First-principles data

## hydroxylated monoclinic ZrO<sub>2</sub> (-111) surface with a bridging OH density of 4.5 nm⁻², reaction O-H* + Hf(NEtMe)4 → O-Hf(NEtMe)3* + HNEtMe (Hf(NEtMe)4 = tetrakis(ethylmethylamido)hafnium), supercell area of 1.33 nm²
optB88-vdW//r²SCAN+rVV10 results
remark: r2SCAN+rVV10 missed its lab check on barriers; includes a rearrangement of the surface
reaction barrier from the adsorbed state: 0.30 eV

## hydroxylated α-cristobalite SiO<sub>2</sub>(101) (single silanols, 4.9 OH/nm²), reaction O-H* + TiF4 → O-TiF3* + HF (first ligand exchange), simulation cell of area 1.63 nm²
RPBE//r²SCAN+rVV10 results
remark: r2SCAN+rVV10 missed its lab check on barriers
reaction barrier with respect to the adsorbed initial state: 0.91 eV
ΔE‡ relative to separated reactants: 0.89 eV
E<sub>a</sub>,rev (from adsorbed products): 0.62 eV
effective activation barrier E<sub>eff</sub> (maximum height of any state above any preceding state, desorption included): 0.91 eV

## amorphous Si3N4 with 4.3 NH2 and 4.3 NH per nm², reaction Ge2H6 → Ge2H5* + H* (with the H going to the surface's N, opening one of the surface's Si-N bonds), 1.16 nm² cell
rev-vdW-DF2//r²SCAN+rVV10 results
remark: r2SCAN+rVV10 missed its lab check on barriers; its edge-sharing tetrahedra may be unusually reactive; one patch of a glass that a learned potential made; the slab has a lower form
reaction barrier from the adsorbed state: 0.72 eV
apparent barrier (transition state vs. separated reactants): 0.30 eV

## otherwise H-covered Si(001) with a (2×1) reconstruction, reaction Si3H8(g) → Si2H5* + SiH3* (dissociative adsorption) at neighbouring atoms of two dimers in one row (bare Si and bare Si), surface supercell of 2.36 nm²
r²SCAN+rVV10 results
remark: this method missed its lab check on barriers
energy barrier measured from the adsorbed state: 0.28 eV
apparent activation energy (TS relative to the separated reactants): -0.22 eV
activation energy of the reverse reaction: 2.61 eV
overall reaction barrier, maximum energy rise from any state to a subsequent state: 0.28 eV

## TiN(111) with NH adsorbed at full coverage in the would-be N positions of the next layer, reaction N-H* + MoCl5 → N-MoCl4* + HCl, supercell area of 0.93 nm²
r²SCAN+rVV10 results
remark: this method missed its lab check on barriers; a lower path may exist; crowded by its periodic images; the adsorbed molecule is an ion
reaction barrier from the adsorbed state: 1.45 eV

## bare W(110), reaction C3H9Si* + H2O → C3H10Si + OH* at a full inhibitor layer of chlorotrimethylsilane (bound by SiMe3Cl → SiC3H9* + Cl*; 2.0 per nm²), 1.48 nm² cell
RPBE//r²SCAN+rVV10 results
remark: r2SCAN+rVV10 missed its lab check on layers' densities and losses; includes a rearrangement of the surface; the products lie above the transition state
reaction barrier from the adsorbed state: 0.42 eV

## amorphous HfO2 with 6.7 OH per nm², reaction GeH4 → GeH3* + H* (with the H going to the surface's O), 1.19 nm² cell
r²SCAN+rVV10 results
remark: this method missed its lab check on barriers; one patch of a glass that a learned potential made; other bonds change too
reaction barrier from the adsorbed state: 0.87 eV
apparent barrier (transition state vs. separated reactants): 0.46 eV

## pristine Cu(111), reaction AlMe2(OiPr) → C5H12AlO* + H* (by C-H scission; AlMe2(OiPr) = isopropoxodimethylaluminium), supercell area of 0.88 nm²
r²SCAN+rVV10 results
remark: this method missed its lab check on barriers
reaction barrier from the adsorbed state: 0.81 eV
apparent barrier (transition state vs. separated reactants): -0.74 eV

## 4H-SiC(11-20) with H on all other sites, reaction BH2* → BH* + H* (decomposition of an adsorbed fragment; the group's H moves to a surface C atom that is bonded to its site) at two bonded surface atoms (Si-BH2 and bare C), surface supercell of 1.07 nm²
ωB97M-V//r²SCAN+rVV10 results
remark: r2SCAN+rVV10 missed its lab check on barriers; other bonds change too; the surface rearranged as it relaxed
E<sub>a</sub> from the start of the path: 2.07 eV
activation energy of the reverse reaction: 1.17 eV

## hydroxylated α-Al2O3(0001), with 15.3 bridging OH per nm², reaction O-H* + SiMe3(OEt) → O-SiMe3* + EtOH (first ligand exchange), 1.37 nm² cell
r²SCAN+rVV10 results
remark: this method missed its lab check on barriers
energy barrier measured from the adsorbed state: 1.64 eV
apparent activation energy (TS relative to the separated reactants): 0.81 eV
reverse activation energy from an intermediate: 0.18 eV
ΔE‡_overall, largest rise from any state to a subsequent one, desorption step included: 2.41 eV

## Si<sub>0.75</sub>Ge<sub>0.25</sub>(001) 2×1 surface with spectator H adatoms away from the reaction site, reaction SiHCl3(g) → SiHCl2* + Cl* (dissociative adsorption) at the two atoms of one dimer (bare Si and bare Si), surface supercell of 2.41 nm²
HSE06-D3(BJ)//r²SCAN+rVV10 results
remark: r2SCAN+rVV10 missed its lab check on barriers; one random arrangement of the alloy
energy barrier measured from the adsorbed state: 0.15 eV
apparent activation energy (TS relative to the separated reactants): -0.36 eV
activation energy of the reverse reaction: 2.30 eV
overall reaction barrier, maximum energy rise from any state to a subsequent state: 0.15 eV

## H/Si(110) surface, H-covered everywhere but the reaction site, reaction Br* + H* → HBr(g) (recombinative desorption) at two bonded surface atoms (Si-Br and Ge-H), surface supercell of 1.25 nm²
r²SCAN+rVV10 results
remark: this method missed its lab check on barriers
E<sub>a</sub>: 2.40 eV
activation energy of the reverse reaction starting from the adsorbed products: 0.01 eV
ΔE‡_overall, largest rise from any state to a subsequent one, desorption step included: 2.74 eV